First-principles data

Q: What does TASK give for BeGeAs2 (I-42d)?
A: The calculated excess of the least direct gap over the band gap in TASK is 0.52 eV.

Q: What does r2SCAN give for the (100) surface plane of Ti6Rh7Al16 (Fm-3m, no. 225)?
A: The work function is 4.15 eV.

Task: estimate the r2SCAN result for Mo3Ir (Pm-3n).
Answer: formation energy -0.10 eV/atom

Q: What does r2SCAN+rVV10 give for AgCu2TaTe4 (I-4, no. 82) (spin-unpolarized)?
A: The formation energy is -0.07 eV/atom.

Task: estimate the r2SCAN+rVV10 result for SrMg4Sn2 (P42/mnm, no. 136).
Answer: formation energy -0.39 eV/atom

Q: What does r2SCAN+rVV10 give for LiZn2InTe4 (I-42m, no. 121)?
A: The lattice thermal conductivity in its best direction at 300 K by the Boltzmann equation in r2SCAN is 7.14 W/(m K).

Q: What does r2SCAN give for Sr2CuN2 (I4/mmm, no. 139)?
A: The shear modulus is 36 GPa and the Young's modulus is 93 GPa.

Task: estimate the r2SCAN result for rock-salt scandium monosulfide.
Answer: width of the clear window above the lowest plasmon 0.77 eV, width of the hyperbolic range of photon energy 0.00 eV, chroma C* 38, lightness L* 85.5, redness a* -5 and yellowness b* 38

Q: What does Ziman's formula (on r2SCAN's electron-phonon coupling, with PBEsol's spin-orbit correction) give for NbSiSb (P4/nmm, no. 129)?
A: The rise of the phonon-limited resistivity with temperature at 300 K in r2SCAN, with any correction for spin-orbit coupling is 0.391 % per K.

Q: What does PBEsol give for LuGe2 (Cmcm, no. 63)?
A: The density is 9.21 g/cm³, the energy above competing phases is -14 meV/atom and the states at Fermi level is 0.36 per eV per atom.

Task: estimate the r2SCAN result for Ba3Pd4As4 (C2/m, no. 12).
Answer: resistivity at 300 K of a square wire 8 nm wide in r2SCAN, with any correction for spin-orbit coupling 85.1 μΩ cm, Drude lifetime of the electrons at 300 K in r2SCAN, with any correction for spin-orbit coupling 5.6 fs, phonon-limited resistivity at 77 K by Ziman's formula in r2SCAN, with any correction for spin-orbit coupling 21.29 μΩ cm, plasma energy in r2SCAN, with any correction for spin-orbit coupling 2.95 eV, rise of the phonon-limited resistivity with temperature at 300 K in r2SCAN, with any correction for spin-orbit coupling 0.343 % per K and ratio of the highest to the lowest resistivity by direction in r2SCAN, with any correction for spin-orbit coupling 2.22

Task: estimate the Boltzmann equation in PET-OMat, on a structure that the potential relaxed and DFT didn't result for Ba2V3O9 (P21, no. 4) (temperature: 300) (remark: without scattering by spins).
Answer: mean lattice thermal conductivity at 300 K by the Boltzmann equation in a learned potential 0.809 W/(m K), lattice thermal conductivity in its best direction at 300 K by the Boltzmann equation in a learned potential 1.04 W/(m K), lattice thermal conductivity in its worst direction at 300 K by the Boltzmann equation in a learned potential 0.62 W/(m K), ratio of the best direction's lattice thermal conductivity to the worst's at 300 K by the Boltzmann equation in a learned potential 1.67, mean lattice thermal conductivity with one isotope of each element at 300 K by the Boltzmann equation in a learned potential 0.81 W/(m K) and lattice thermal conductivity along a at 300 K by the Boltzmann equation in a learned potential 0.63 W/(m K)